According to DFT (PBEsol), HfSe4V [P2/m, No. 10] (+1.5% biaxial strain in the (100) plane) has a computed band gap of 0.00 eV.